Simulation summary

Within DFT-PBEsol, neutral interstitial C (Cᵢ) in Hf₃N₆Ti₂Zr [No. 10] (24-atom supercell, elemental reference states) is found to have an energy of formation of 4.09 eV.
Within DFT-PBE, a neutral missing La atom (v_La) in LaPd₂Zn [No. 194] (32-atom supercell, elemental reference states) (remark: doubtful: it includes the strain energy of another functional's geometry) is found to have an energy of formation of 3.23 eV.
A neutral missing Sb atom (v_Sb) (next to 1 Al and 3 Ga) in Al₂GaSb₃ [No. 156] (24-atom supercell, elemental reference states) was studied in SevenNet-0+D3(BJ) (machine-learned potential), where its energy of formation equals 2.13 eV.
Within PET-OMat-S (machine-learned potential), a neutral As vacancy (site 1 of 6) in GaAlAs2 [P3m1] (48-atom cell, from the pure elements) is found to have an energy of formation of 3.51 eV.
A neutral Te-on-Se antisite defect (Te_Se) in ordered PbSe₀.₅Te₀.₅ [No. 166] (28-atom supercell, elemental reference states) was studied in MACE-MPA-0 (machine-learned potential), where its energy of formation equals 0.34 eV.
Within DFT-PBE, a neutral missing In atom (v_In) (site 1 of 2) in ordered In₀.₅Ga₀.₅N [No. 156] (32-atom supercell, elemental reference states) (remark: doubtful: it includes the strain energy of another functional's geometry) is found to have an energy of formation of 5.89 eV.
A neutral Ge-on-Si antisite defect (Ge_Si) (site 1 of 2) in CGeSi₂ [No. 26] (32-atom supercell, elemental reference states) was studied in DFT-r2SCAN (remark: doubtful: it includes the strain energy of another functional's geometry), where its energy of formation equals 0.64 eV.
Within SevenNet-0 (machine-learned potential), a neutral Sc-on-Y antisite in YSc2InN4 [P2/m] (32-atom cell, from the pure elements) is found to have an energy of formation of -0.41 eV.
A neutral missing Si atom (v_Si) in ordered Ge₀.₅Si₀.₅O₂ [No. 4] (24-atom supercell, elemental reference states) was studied in DFT-PBE, where its energy of formation equals 15.10 eV.
Within AM05, a neutral Sn-on-Mg antisite defect (Sn_Mg) in Mg₄O₈SiSn [No. 216] (28-atom supercell, elemental reference states) (remark: doubtful: it includes the strain energy of another functional's geometry) is found to have an energy of formation of 4.95 eV.
Within rev-vdW-DF2, a neutral missing Hg atom (v_Hg) in Cd₃HgSSeTe₂ [No. 8] (32-atom supercell, elemental reference states) (remark: doubtful: it includes the strain energy of another functional's geometry) is found to have an energy of formation of 1.48 eV.
A neutral Li interstitial in chalcopyrite MgSiAs2 [I-42d] (32-atom cell, from the pure elements) was studied in DFT-PBEsol, where its energy of formation equals 0.25 eV.
Within DFT-PBE, a neutral Ga-on-Al antisite defect (Ga_Al) in ordered Ga₀.₂Al₀.₈As [No. 82] (30-atom supercell, elemental reference states) (remark: doubtful: it includes the strain energy of another functional's geometry) is found to have an energy of formation of 0.30 eV.
Within DFT-PBEsol, a neutral In vacancy in ScPtIn [P31m] (27-atom cell, from the pure elements) is found to have an energy of formation of 2.30 eV.
Within MACE-MPA-0 (machine-learned potential), a neutral missing S atom (v_S) in chalcopyrite AgInS₂ (32-atom supercell, elemental reference states) is found to have an energy of formation of 1.80 eV.
Within DFT (LDA), a neutral S-on-Pb antisite in galena (PbS) [Fm-3m] (32-atom cell, S-rich) (remark: doubtful: it includes the strain energy of another functional's geometry) is found to have an energy of formation of 1.32 eV.
Within DFT-PBEsol, a neutral Ga vacancy in InGaAlAs3 [Imm2] (30-atom cell, from the pure elements) is found to have an energy of formation of 3.45 eV.
A neutral missing N atom (v_N) (site 1 of 8) in ordered Ge₀.₅Si₂.₅N₄ [No. 6] (28-atom supercell, elemental reference states) was studied in DFT-PBEsol, where its energy of formation equals 4.46 eV.
Within PBE+D3(BJ), a neutral Ga self-interstitial (Gaᵢ) in Al₂GaInSe₆ [No. 1] (30-atom supercell, elemental reference states) (remark: doubtful: it includes the strain energy of another functional's geometry) is found to have an energy of formation of 0.85 eV.
Within DFT-PBEsol, a neutral Ta vacancy (site 3 of 3) in TaNbP2 [Cm] (36-atom cell, from the pure elements) is found to have an energy of formation of 4.62 eV.
A neutral missing O atom (v_O) (next to 3 Nb) in NbO₄W [No. 187] (24-atom supercell, elemental reference states) was studied in DFT-r2SCAN (remark: doubtful: it includes the strain energy of another functional's geometry), where its energy of formation equals 4.67 eV.
A neutral missing O atom (v_O) (next to 2 Hf and 1 Sn) in Hf₂O₈SiSn [No. 71] (36-atom supercell, elemental reference states) was studied in MACE-MPA-0 (machine-learned potential), where its energy of formation equals 4.69 eV.
A neutral missing Cu atom (v_Cu) in Co₂CuS₄ [No. 141] (28-atom supercell, elemental reference states) was studied in MACE-MPA-0 (machine-learned potential), where its energy of formation equals 1.20 eV.
Within DFT-PBEsol, a neutral missing Ge atom (v_Ge) in ilmenite-type GeMnO₃ (40-atom supercell, elemental reference states) is found to have an energy of formation of 2.00 eV.